Calculated properties

With binary-encounter-Bethe (BEB) theory on G0W0 levels//ωB97X-D3(BJ), we obtain for gaseous C3F3 (name: trifluoropropargyl radical) (remark: not checked against measurements) an electron energy E_max at peak ionization cross section of 100 eV.
Calculations on GaP (F-43m) with B on 3.12% of the Ga sites (7.7×10²⁰ cm⁻³) (periodic array of neutral dopants, at the undoped r2SCAN lattice, no spin-orbit coupling) with r²SCAN (remark: the same calculation in HSE06 missed its lab check) yield a calculated Δ(E_C − E_V) on doping for the host-like band edges of -0.040 eV.
Calculations on a Zn atom (bonded to 4 O at 1.90 to 2.07 Å) (the lower in coupling of 2 such) in amorphous Ga-Zn mixed oxide with a molar Ga-to-Zn ratio of 1:5 (non-defective cell, melt-quench realization 3) with r2SCAN with semicore states (remark: such values missed their lab check; a learned potential made the glass) yield an electric quadrupole interaction constant C_Q(⁶⁷Zn) of 21.9 MHz.
Calculations on Zn on B's site in NbB2 (space group P6/mmm) with RPBE on r2SCAN geometries (remark: not checked against measurements) yield a solution energy of Zn relative to bulk Zn and bulk B of 2.83 eV.
With DD-r2SCAN, we obtain for F on O's site next to Sc on Zr's site in monoclinic ZrO2 (space group P21/c) (in its lowest form at each charge) (remark: not checked against measurements) a trace of the relaxation volume tensor for q = +1, E_F at the VBM of -0.6 Å^3 and an Ω_rel for q = +1 with E_F at the conduction-band minimum of -0.3 Å^3.
Calculations on interstitial C near the interface of nitrided SiO2 on the polar faces of 4H-SiC (1.8 Å into the amorphous SiO2 from interface 1, the Si face, (0001), of 4H-SiC against nitrided SiO2, bonded to 1 C + 1 H at charge +2, bonded to 1 C + 2 Si at charge -2) with HSE06 (remark: one site in one model; a metastable level; its rebonding leaves an atom further out short of a bond; the defect moves or rebonds away from this site; not converged with the cell's size; this method missed its lab check) yield a thermodynamic transition level ε(+2/+1) relative to the 4H-SiC valence band maximum of 0.67 eV, an E_C − ε(+2/+1) of 4H-SiC of 2.46 eV, a (+2/+1) charge transition level above the VBM of amorphous SiO₂ of 3.22 eV and an E_C − E_t (+2/+1, a-SiO₂) of 4.26 eV.
Calculations on a surface Zn atom (bonded to 3 O, and to Cl of the adsorbate; level with the adsorbate-free surface's top heavy atom) beside reacted BCl3 (split into BCl2 (on O and Zn) and Cl (on Zn)) on pristine wurtzite ZnO(101̄0) (adsorbed at a surface density of 0.75 × 10¹⁴ per cm²) with HSE06 ΔSCF on r2SCAN+rVV10 geometries (remark: its lab check passed, but had no case like this; its calibration, in a metal, may not carry over; other products may be lower) yield a Zn 2p3/2 BE (vs. E_vac of the adsorbate-free surface, one-point calibration to experiment) of 1026.47 eV.
With ωB97X-D3(BJ), we obtain for the transition state of the gas-phase silylation Co(tmeda)Cl2 + SiH2Cl2 → Co(SiHCl2)(tmeda)Cl + HCl (quartet path; tmeda: tetramethylethylenediamine) an imaginary-mode wavenumber (magnitude) of 709 cm-1, a r(Co–H) for the extra bond linking the two reactants of 1.79 Å, a Co-H Mayer bond order (extra bond between the reactants) of 0.20, a r(Cl–Si) for the extra bond linking the two reactants of 3.30 Å, a Cl-Si Mayer bond order (extra bond between the reactants) of 0.12 and a Hirshfeld fragment charge (first reactant) of 0.04 e.